When orthorhombic Rb₂NaAs [Cmcm, no. 63] is calculated with DD-r2SCANH with spin-orbit coupling, the computed bandgap energy is 0.93 eV.
When RaB2C2 [I4/mcm] is calculated with r2SCAN meta-GGA, the computed bandgap energy is 0.13 eV.
When orthorhombic BaCaGe [Pnma, no. 62] is calculated with DD-r2SCANH with spin-orbit coupling, the computed bandgap energy is 0.72 eV.
When trigonal LaSiI [P3̄m1, no. 164] is calculated with r2SCAN+rVV10, the computed bandgap energy is 0.00 eV.
We ran HSE06 hybrid DFT on monoclinic Sn₃I₈Cl₁₂ [C2, no. 5] and found that its computed bandgap energy is 1.72 eV.
When orthorhombic Ba₂Si [Pnma, no. 62] is calculated with HSE06 hybrid DFT, the computed bandgap energy is 0.28 eV.
We ran r2SCAN meta-GGA on MgPtGa [Pnma] and found that its computed bandgap energy is 0.00 eV.
When cubic Sc₂WN₄ [Fd3̄m, no. 227] is calculated with r2SCAN meta-GGA, the computed bandgap energy is 1.25 eV.